DFT results

Sr3La2CoFe4O15 (No. 166) by r2SCAN+U -> worst-axis ρ0λ 48.8 ×10⁻¹⁶ Ω m², transport spin polarization 100 %
P2TeO7 (No. 2) by r²SCAN -> elastic stiffness C44 29.8 GPa, elastic stiffness C55 22.3 GPa, elastic stiffness C66 44.0 GPa, elastic stiffness C14 -7.8 GPa, elastic stiffness C15 3.8 GPa, elastic stiffness C16 -16.1 GPa
C24H24FeN6O2S2 (P-1) by r2SCAN+rVV10 -> mh* at 3° from [011] 46 m₀
Ag5PdF8 (No. 82) by r²SCAN -> VB effective density of states at room temperature 3.3e+20 per cm³, separation of the two highest valence bands in the VBM spin channel 0.28 eV, energy separation between the spin-up and spin-down valence-band maxima 0.17 eV
Ba2Au4In3Ga (No. 115) by r²SCAN -> cell volume per atom 25.6 Å^3/atom
Zr2RuGe2 (No. 12) by r²SCAN -> worst-axis ρ0λ 32.7 ×10⁻¹⁶ Ω m²
Zr6ZnO (P-1) by r²SCAN -> worst-axis ρ0λ 32.1 ×10⁻¹⁶ Ω m²
CaMg14Al (No. 38) by r²SCAN -> number of interstitial electrons per formula unit 0.38
Sc3Ni2Ge3 (No. 63) by r²SCAN -> Drude plasma frequency 2.59 eV, rms band velocity at the Fermi level 3.53 ×10⁵ m/s, figure of merit ρ0λ 28.2 ×10⁻¹⁶ Ω m², minimum plasma energy ħω_p 1.97 eV, maximum plasma energy ħω_p 3.11 eV, product of resistivity and electron mean free path along the most favourable axis 22.2 ×10⁻¹⁶ Ω m²
Ca2H3I (No. 164) by r²SCAN -> E above hull 33 meV per atom, cohesive energy per atom 3.02 eV/atom, theoretical density 3.48 g/cc, energy of formation including the spin-orbit interaction -0.943 eV/atom
HoCoSi (No. 62) by r²SCAN -> formation energy from the elements -0.70 eV/atom
C9H24Cl2N2O (No. 2) by r2SCAN+rVV10 -> Vzz(O) -16.6 ×10²¹ V/m², electric field gradient asymmetry η at the oxygen nucleus 0.97, magnitude of the O quadrupole coupling constant 10.3 MHz, max. NQR freq. (O) 2.73 MHz